Simulation summary

amorphous Ga-Zn-O with Ga:Zn = 1:1, O atom (bonded to 2 Ga and 2 Zn at 1.91 to 2.25 Å), defect-free, quenched sample 8 | LAK on r²SCAN geometries (remark: such values missed their lab check; a learned potential made the glass) | ¹⁷O C_Q 3.50 MHz
niobium (110) surface, bare before adsorption, with 6.5 × 10¹⁴ H atoms/cm² adsorbed, 0.92 nm² cell | r²SCAN+rVV10 | back bonds broken per computational cell 0
amorphous In-Ga-O with In:Ga = 3:1, O atom (bonded to 3 In and 1 Ga; 3.88 Å from the defect) at interstitial H (charge -1; as H on metal; nearest metals Ga at 1.7 Å, In at 2.0 Å, Ga at 2.6 Å, In at 3.6 Å and Ga at 3.7 Å) | LAK on r²SCAN geometries (remark: such values missed their lab check; a learned potential made the glass; usually not the lowest form at this charge) | ¹⁷O C_Q 2.37 MHz
amorphous In-Ga oxide (In:Ga = 2:1), O atom (bonded to 1 In and 2 Ga; 3.12 Å from the defect) at an O vacancy holding one H (charge -1; as H on metal; the missing O was bonded to 1 In and 2 Ga; nearest metals Ga at 1.7 Å, Ga at 1.9 Å, In at 1.9 Å, In at 3.2 Å and In at 3.3 Å) | r2SCAN (remark: such values missed their lab check; a learned potential made the glass; it may ionize in a larger cell; metals trap two of the electrons, and in HSE06 such forms are almost never as stable as charge +1) | ¹⁷O C_Q 5.24 MHz | quadrupole asymmetry parameter η 0.59